First-principles data

Calculations on the neutral Zr vacancy (4-fold site) in ordered Hf0.25Zr0.5Ti0.25O2 (I-4, No. 82) (pure-element reservoirs, 24-atom supercell) with r2SCAN meta-GGA yield a formation enthalpy of 17.33 eV.

With MACE-MPA-0 (machine-learned potential), we obtain for the neutral Sc vacancy in ordered Sc0.5Al0.5N (P-4m2, No. 115) (pure-element reservoirs, 32-atom supercell) a formation enthalpy of 7.60 eV.

Calculations on neutral antisite W on the S sublattice in a sheet of WS2 (36-site supercell, μ_W at the W-rich limit) with DFT (PBE) (remark: doubtful: it includes the strain energy of another functional's geometry) yield a formation enthalpy of 5.50 eV.

Calculations on the neutral O interstitial in cubic Laves phase YAl2 (48-site supercell, μ_Y at the Y-rich limit) with r²SCAN+D3(BJ)-ATM yield a formation enthalpy of -3.81 eV.

Calculations on neutral antisite Mo on the W sublattice (next to 6 S) in ordered W0.5Mo0.5S1.75Te0.25 (P3m1, No. 156) (pure-element reservoirs, 36-atom supercell) with DFT-LDA (remark: doubtful: it includes the strain energy of another functional's geometry) yield a formation enthalpy of -0.22 eV.

Calculations on neutral interstitial Mg in ordered MgSn0.5Si0.5N2 (Pc, No. 7) (pure-element reservoirs, 32-atom supercell) with PET-OMat-S (machine-learned potential) yield a formation enthalpy of 3.22 eV.

With DFT (PBEsol), we obtain for a neutral Ti vacancy in TiTaSi4 (Amm2) (30-atom cell, from the pure elements) a formation enthalpy of 2.05 eV.

Calculations on the neutral N vacancy (site 1 of 2) in Hf4N3 (I4/mmm, No. 139) (35-site supercell, μ_Hf at the Hf-rich limit) with DFT (PBEsol) yield a formation enthalpy of -0.31 eV.